First-principles data

ωB97M-V/SMD//B3LYP-D4 gives the aqueous species Zn(OH)(H2O)2–SeH (initial state, bond at the dash not yet attacked) a Zn-Se Wiberg bond order (bond to the leaving group) of 0.39, an intrinsic atomic orbital charge on the central Zn of 1.45 e, an intrinsic atomic orbital charge on the leaving Se of -0.79 e, a HOMO energy of -8.636 eV and a LUMO energy (may be a diffuse state) of 0.662 eV.